When the ZnSnP2(110) [I-42d]/InGaP2(100) [P-4m2] [zincblende (110)] interface is calculated with r²SCAN+rVV10 with dielectric-dependent hybrid r²SCAN band edges (remark: not checked against measurements), the valence band step from the substrate to the film is 0.07 eV and the conduction band step from the substrate to the film is -0.05 eV.